compound	case	method	remark	result
third transition state in the aqueous cleavage of the Si-O bond of Si(OH)3-OAs(OH)2 (a cluster model of arsenic-doped oxide) by HF2⁻	3 further explicit waters, etchant at 1 mol/L, associative path; at this point: Si-O breaks	ωB97M-V/SMD//B3LYP-D4	-	Wiberg bond order (WBO) of the silicon–oxygen bond to the leaving group 0.23; intrinsic atomic orbital (IAO) charge on the Si center 1.93 e; IAO atomic charge on the departing O atom -0.81 e
intermediate in the aqueous cleavage of the Si-O bond of Si(CH3)(OH)2-OSiH3 (a cluster model of a low-k organosilicate) by F⁻	3 further explicit waters, etchant at 1 mol/L, associative path; at this point: adduct	ωB97M-V/SMD//B3LYP-D4	-	Wiberg bond order (WBO) of the silicon–oxygen bond to the leaving group 0.54; intrinsic atomic orbital (IAO) charge on the Si center 1.80 e; IAO atomic charge on the departing O atom -1.05 e; WBI of the newly formed Si–F bond 0.42
second transition state in the aqueous cleavage of the Si-O bond of Si(CH3)(OH)2-OSi(OH)3 (a cluster model of a low-k organosilicate) by OH⁻	3 further explicit waters, etchant at 1 mol/L, associative path; at this point: Si-O breaks	ωB97M-V/SMD//B3LYP-D4	-	Wiberg bond order (WBO) of the silicon–oxygen bond to the leaving group 0.23; intrinsic atomic orbital (IAO) charge on the Si center 1.79 e; IAO atomic charge on the departing O atom -1.03 e
transition state 2 of the aqueous-phase Si(OSiH3)2(OH)-OH + H3PO4 reaction (Si–O scission, cluster model of SiO2)	3 further explicit waters, etchant at 1 mol/L, associative path; at this point: H transfer	ωB97M-V/SMD//B3LYP-D4	-	Wiberg bond order (WBO) of the silicon–oxygen bond to the leaving group 0.62; intrinsic atomic orbital (IAO) charge on the Si center 1.88 e; IAO atomic charge on the departing O atom -0.80 e
fourth intermediate in the aqueous cleavage of the Si-O bond of SiF3-OAs(OH)2 (a cluster model of arsenic-doped oxide) by HF	3 further explicit waters, etchant at 1 mol/L, associative path; at this point: adduct	ωB97M-V/SMD//B3LYP-D4	a structure keeps a stray imaginary mode	Wiberg bond order (WBO) of the silicon–oxygen bond to the leaving group 0.38; intrinsic atomic orbital (IAO) charge on the Si center 1.98 e; IAO atomic charge on the departing O atom -0.75 e
fourth transition state in the aqueous cleavage of the Si-O bond of SiF3-OSi(OH)2F (a cluster model of SiO2) by water	3 further explicit waters, in pure water, associative path; at this point: Si-O breaks	ωB97M-V/SMD//B3LYP-D4	-	Wiberg bond order (WBO) of the silicon–oxygen bond to the leaving group 0.25; intrinsic atomic orbital (IAO) charge on the Si center 2.06 e; IAO atomic charge on the departing O atom -0.89 e
water-solvated Si(OH)3-OSiF3	before any attack on the bond shown by the dash	ωB97M-V/SMD//B3LYP-D4	-	Wiberg bond order (WBO) of the silicon–oxygen bond to the leaving group 0.64; intrinsic atomic orbital (IAO) charge on the Si center 1.99 e; IAO atomic charge on the departing O atom -1.03 e; HOMO eigenvalue -11.769 eV; E_LUMO (possibly a diffuse state) 0.443 eV
fourth transition state in the aqueous cleavage of the Si-O bond of SiF3-OSiH3 (a cluster model of SiO2) by NH2O⁻	3 further explicit waters, etchant at 1 mol/L, associative path; at this point: Si-O forms	ωB97M-V/SMD//B3LYP-D4	-	Wiberg bond order (WBO) of the silicon–oxygen bond to the leaving group 0.62; intrinsic atomic orbital (IAO) charge on the Si center 1.96 e; IAO atomic charge on the departing O atom -1.02 e; bond order (Wiberg) of the nascent Si–O bond 0.10